Computed values

Calculations on MgPb₂TlY₂ [Immm] with PBEsol with the coupling to phonons yield a Sommerfeld coefficient of 8.70 mJ/(mol K²).
With r²SCAN, of the electrons alone, at long wavelengths, we obtain for A-type Pr2O3 [P-3m1] a refractive index (RI) of 2.104 and a birefringence δ of 0.034.